orthorhombic Cs₂Zn₃SnP₄ (No. 72)
functional: r²SCAN+rVV10
net magnetization: 0.00 μ_B/atom

rhombohedral NbTeSe (No. 160)
functional: r2SCAN
remark: the magnetic order is undecided
net magnetization: 0.29 μ_B/atom